DFT results

Hf4C2AsSe (P-6m2) (-2.25% (0001) biaxial strain) was studied in DFT (r2SCAN), where its density of states within about 0.2 eV of the Fermi level equals 0.274 states/eV per atom, its energy relative to the unstrained cell equals 17.00 meV/atom and its mean in-plane stress, positive in tension equals -7.737 GPa.
Within SG4, Ga3Zn3Cu2 (R32) (at the lattice parameters of Ag2Zn3Ga3) is found to have a density of states within about 0.2 eV of the Fermi level of 0.225 states/eV per atom.